{"formula": "CaCdBr4", "sg": "#12", "xc": "r2SCAN+rVV10", "energy above the ground-state hull [meV/atom]": 12, "crystal binding energy relative to isolated atoms [eV/atom]": 3.24, "mass per unit volume [g cm⁻³]": 4.30}
{"formula": "MgFeTiO4", "sg": "P41", "xc": "r2SCAN+U shifted to the HSE06 gap", "index of refraction at 589 nm for light polarized perpendicular to the c-axis": 2.20, "refractive index at 589 nm for light polarized along c": 2.21}
{"formula": "Fe6Zn2CN", "sg": "C2/m", "xc": "DFT (r2SCAN)", "⟨V_Bader⟩(Fe) [Å^3]": 11.1, "⟨V_Bader⟩(Zn) [Å^3]": 13.9, "⟨V_Bader⟩(C) [Å^3]": 9.1, "⟨V_Bader⟩(N) [Å^3]": 8.7}
{"formula": "SrLaReN4", "sg": "#11", "xc": "DFT (r2SCAN)", "occupation n_5d per La atom": 1.4, "centre of gravity of the occupied La 5d states with respect to the top of the valence band [eV]": -2.21, "occupation n_4f per La atom": 0.2, "centre of gravity of the occupied La 4f states with respect to the top of the valence band [eV]": -1.17, "occupation n_5d per Re atom": 4.2, "centre of gravity of the occupied Re 5d states with respect to the top of the valence band [eV]": -3.92}
{"formula": "C26H22Cu3N8O10", "sg": "#2", "xc": "r2SCAN+rVV10 shifted to the HSE06 gap", "long-wavelength refractive index": 1.88, "high-frequency relative permittivity": 3.55, "index of refraction n for 589 nm light": 2.02, "birefringence Δn at long wavelengths": 0.292, "optical anisotropy Δn (589 nm)": 0.390, "E_onset (direct absorption, α = 1/μm) [eV]": 2.80}
{"formula": "C5H10N2O", "sg": "#9", "xc": "r2SCAN+rVV10", "elastic modulus c11 [GPa]": 19.5, "elastic modulus c12 [GPa]": 8.9, "elastic modulus c13 [GPa]": 10.2, "elastic modulus c22 [GPa]": 17.0, "elastic modulus c23 [GPa]": 9.5, "elastic modulus c33 [GPa]": 14.6}
{"formula": "Pb2GdAl3O8", "sg": "#224", "xc": "r2SCAN shifted to the HSE06 gap", "E_onset (direct absorption, α = 10/μm) [eV]": 5.04, "absorption coefficient at 589 nm from direct transitions [per μm]": 0.00, "ideal solar conversion efficiency of a 0.5 micron thick PV cell without phonon-assisted absorption [%]": 0.0}
{"formula": "RbKReH9", "sg": "Pnma", "xc": "hybrid DFT (HSE06)", "theoretical minimum direct energy gap [eV]": 6.31, "theoretical energy gap including spin-orbit interaction [eV]": 6.17, "theoretical min. direct gap (incl. SOC) [eV]": 6.19}
{"formula": "CuScOS", "sg": "#17", "xc": "DFT (r2SCAN)", "hole effective mass along c [m_e]": 1.2, "m*_h,a [m_e]": 1.5, "effective mass of holes in the b direction [m_e]": 5.7}
{"formula": "NaNd2RuO6", "sg": "#14", "xc": "DFT (r2SCAN)", "energy separation to the next valence band of the same spin [eV]": 0.04}
{"formula": "Zr3RuB7", "sg": "Cmcm", "xc": "DFT (r2SCAN)", "ratio of absorption cross-section to particle volume for a small sphere suspended in water at wavelengths of 400 to 700 nm [μm²/μm³]": 13, "ratio of absorption cross-section to particle volume for a small sphere suspended in water at wavelengths of 700 to 1350 nm [μm²/μm³]": 5.9}
{"formula": "CsInO2", "sg": "#33", "xc": "DFT (r2SCAN)", "DOS effective mass m_d* of the conduction band [m_e]": 0.37, "effective DOS N_c (T = 300 K) [cm⁻³]": 5.6e+18, "splitting between the lowest and second-lowest conduction bands [eV]": 1.80, "hole effective mass m_h* [m_e]": 6.7, "valence-band density-of-states effective mass [m_e]": 9.7, "effective DOS N_v (T = 300 K) [cm⁻³]": 7.6e+20}
{"formula": "Sr6Bi2Ga12O27", "sg": "#146", "xc": "DFT (r2SCAN)", "closest Ga–O contact distance [Å]": 1.82, "closest Bi–O contact distance [Å]": 2.17, "closest Sr–O contact distance [Å]": 2.47}
{"formula": "Ba2ScWO6", "sg": "#166", "xc": "r2SCAN+U", "average electron effective mass [m_e]": 0.82}
{"formula": "PuVCl6", "sg": "#12", "xc": "r2SCAN+U+rVV10", "plasma frequency [eV]": 0.41, "square root of the mean-square Fermi velocity [×10⁵ m/s]": 0.62, "product of resistivity and mean free path [×10⁻¹⁶ Ω m²]": 204, "lowest plasma frequency ω_p [eV]": 0.08, "Drude plasma energy (maximum over directions) [eV]": 0.60, "product of resistivity and electron mean free path along the most favourable axis [×10⁻¹⁶ Ω m²]": 98.3}
{"formula": "Mg2Mn3O8", "sg": "R-3m", "xc": "hybrid DFT (HSE06)", "theoretical bandgap energy [eV]": 3.59}